Calculated properties

We ran DFT-r2SCAN on interstitial O at the coincidence interface of CoAl(110) with Si-terminated 3C-SiC(111) (most stable site, one solute atom per 0.90 nm², matched at 8:11 surface cells, rotated by 12.4°, SiC strained by 3.1% and -3.3%) (remark: an idealized interface, with no sites tried inside the SiC; may not be fully relaxed; the host has moments that may be an artifact; the interface was relaxed in a higher electronic state) and found that its nearest Si neighbour distance from the O solute is 1.68 Å, its nearest Al neighbour distance from the O solute is 1.84 Å, its nearest Co neighbour distance from the O solute is 2.01 Å, its Bader partial charge of the O impurity atom is -1.74 e, its local magnetic moment of the O solute from Hirshfeld analysis is 0.01 μB and its Voronoi volume V_V of solute O is 9.3 Å^3.

We ran DFT-r2SCAN on a pair of C atoms occupying interstitial sites in Rh [Fm-3m] (108-site supercell, C–C distance 2.88 Å, 2 shared host neighbors, each C coordinated by 6 Rh) (remark: not checked against measurements) and found that its E_bind (> 0 attractive, < 0 repulsive) is -0.187 eV.

We ran r2SCAN+rVV10 on (cyclopentadienyl)tris(dimethylamido)hafnium adsorbed on a full inhibitor layer of C6H6 (bound by C6H6 → C6H5* + ½ H2; 2.7 per nm²) on clean (110) facet of W (1.48 nm² surface unit cell) (remark: not checked against measurements) and found that its E_ads of the molecule (negative = bound) is -0.91 eV.

When (O2)_i in amorphous In–Ga–Zn–O (In:Ga:Zn = 4:1:1) (charge -2, as a peroxide ion, with O bonded to Zn at 2.07 Å, In at 2.30 Å, In at 2.40 Å, and O bonded to In at 2.15 Å, In at 2.16 Å) is calculated with DFT-r2SCAN (remark: a learned potential made the glass), the O–O bond length is 1.472 Å, the highest harmonic wavenumber of the defect with the host atoms frozen is 856 cm-1 and the Bader charge averaged over those O atoms is -0.70 e.

When oxygen vacancy near the a-HfO2/a-In2O3 interface (0.6 Å into the amorphous In2O3 from interface 1, total charge +1, reaction: H in the O vacancy → the vacancy + H on a nearby anion) is calculated with HSE06 + transition-state theory with a kT/h prefactor (remark: one path at one site in one model; an end point may not be fully relaxed; the products have a lower arrangement; not checked against measurements), the log10 of the backward rate constant in s⁻¹, including ZPE correction, at 125 °C is -1.1 and the log10 of the backward rate constant in s⁻¹, including ZPE correction, at 400 °C is 4.8.

We ran rev-vdW-DF2 on CHCHCH adsorbed at the (011) face of IrSi with Si termination (axis convention b < a < c) and found that its net QTAIM charge on the adsorbate is -1.41 e, its change in work function due to adsorption of one adsorbate per 1.57 nm² is -0.17 eV and its largest harmonic frequency of the adsorbed species is 3072 cm-1.

We ran DFT-r2SCAN on an O atom (bonded to 1 Ga and 3 Zn; 3.15 Å from the defect) at interstitial H (charge -1; as a hydroxyl; nearest metals Zn at 2.5 Å, Zn at 2.5 Å, Zn at 2.7 Å, Zn at 3.2 Å and Zn at 3.6 Å) in low-density non-crystalline InGaZnO4 (mass density 5.53 g/cm³) (remark: such values missed their lab check; a learned potential made the glass; it may ionize in a larger cell; metals trap two of the electrons, and in HSE06 such forms are almost never as stable as charge +1; includes a lasting rearrangement of the glass) and found that its ¹⁷O quadrupolar coupling constant C_Q is -2.45 MHz and its EFG tensor asymmetry is 0.56.

We ran PBE0-D3(BJ) on gaseous [Y(SH)3]2 and found that its dipole moment is 0.57 D, its highest occupied molecular orbital eigenvalue, ε_HOMO is -7.39 eV, its calculated ΔE_HOMO-LUMO is 4.78 eV, its E_ZPE is 145.9 kJ/mol, its S⦵(298 K) is 571 J/(mol K) and its harmonic wavenumber of the strongest infrared band is 325 cm-1.